First-principles data

Calculations on RbNbMoO6 in P3 with r²SCAN yield a r²SCAN energy gap without spin-orbit interaction of 3.59 eV.
Calculations on triclinic C<sub>32</sub>H<sub>28</sub>F<sub>6</sub>N<sub>8</sub>O<sub>4</sub>Zn in P-1, no. 2 with r2SCAN+rVV10 yield a band gap pressure coefficient of -63.0 meV/GPa, a calculated V(dE_g/dV) of 0.84 eV, a calculated a<sub>V</sub> (lowest direct gap) of 0.89 eV and a bulk modulus of 13.3 GPa.
Calculations on K2NaCu2Cl6 in C2/m with r2SCAN+U+rVV10 yield a formation energy of -1.5 eV per atom.
Calculations on monoclinic Cs<sub>3</sub>DyEr<sub>2</sub>Te<sub>6</sub> in C2/m, no. 12 with r2SCAN+rVV10 (remark: 4f levels left out) yield an energy above the hull (EAH) of 0.0 meV/atom, a ρ of 6.01 g/cm^3 and a heat of formation with spin-orbit effects included of -1.634 eV per atom.